Computed values

r2SCAN-D4//ωB97X-D3(BJ) run on gas-phase ligand exchange Mo(CH2CHCH2)Cp(CO)2 + AlH3 → MoH(CH2CHCH2)(CO)2 + AlH2Cp (remark: not checked against measurements) finished: transition-state enthalpy at 298 K (relative to the separated reactants, singlet path, step 1 of 2) = 41.5 kJ/mol
ωB97M-V//ωB97X-D3(BJ) run on the gas-phase abstraction RhCl(CO)2 + H → Rh(CO)2 + HCl (remark: this method missed its lab check on activation energies; the saddle lies below the separated products; part of the path wasn't followed, so the barrier may be higher) finished: transition-state enthalpy at 298 K (relative to the separated reactants, doublet path) = -115.1 kJ/mol
PW6B95-D3(BJ)//ωB97X-D3(BJ) run on gas-phase oxidative addition Ir(EtCp) + CH4 → IrH(EtCp)(CH3) (remark: the same calculation in ωB97M-V missed its lab check on activation energies; DFT didn't confirm the whole path; strong spin-orbit coupling is left out) finished: transition-state enthalpy at 298 K (relative to the separated reactants, triplet path, step 2 of 2) = -58.2 kJ/mol
CCSD(T)//ωB97X-D3(BJ) (ωB97X-V for some structures) run on gas-phase ligand exchange between WOCl₄ and AlH₃ to form WH(O)Cl₃ and AlH₂Cl (remark: not checked against measurements; its basis overbinds saddles with such heavy atoms, so the barrier is probably too low) finished: transition-state enthalpy at 298 K (relative to the separated reactants, singlet path, step 2 of 2) = -83.9 kJ/mol